Calculated properties

RPBE//r2SCAN+rVV10 run on α-AlF₃(01-12), 5c site, ligand transfer F* + Si(CH3)3(NMe2) → NMe2* + SiF(CH3)3, which hands NMe2 to a top Al atom (originally bonded to 5 F), A = 1.92 nm² per surface cell (remark: not checked against measurements) finished: reactant adsorption energy before reaction (negative means binding) = 0.55 eV, final-state energy before desorption, relative to the separated reactants = 1.11 eV, reaction energy from the separated reactants to the separated products, in the surface's lowest form found = 0.64 eV
ωB97M-V/SMD//B3LYP-D4 run on aqueous cleavage of the Ge-Si bond of Ge(OH)-Si at a corner of a ten-atom cage cut from silicon and capped with H, as on a (111) face, with Si elsewhere (a cluster model of SiGe) by HF2⁻, 3 additional explicit water molecules, 1 M etchant, direct pathway without adduct formation (remark: this method missed its lab check; a lower path may exist; ωB97M-V's barriers for Ge and SiGe are far above those from measured etch rates) finished: activation free energy at 25 °C (largest rise from the reactants or any earlier minimum) = 145.1 kJ/mol, log10 of the Eyring rate constant per bond (s⁻¹) at 25 °C and 1 M etchant = -12.6, log_10 of the second-order transition-state theory rate constant per bond in M⁻¹ s⁻¹ (25 °C, dilute limit) = -12.6
ωB97M-V//ωB97X-D3(BJ) run on gas-phase dissociation Mg(NHMe)(NEtMe)⁻ → Mg(NEtMe)⁻ + NHMe (remark: not checked against measurements) finished: reaction energy for dissociation at 0 K = 2.25 eV
optB88-vdW on rev-vdW-DF2 geometries run on bare (110)-oriented RuAl surface, ordered monolayer of the carboxylic acid C19H38O2 (R-COOH → RCOO* + ½ H2, R = octadecyl), surface density 3.19 molecules per nm², 2 in each cell (remark: not checked against measurements; r2SCAN+rVV10's magnetism here may be an artefact; noisy by about 0.05 eV) finished: φ (uncoated substrate) = 4.92 eV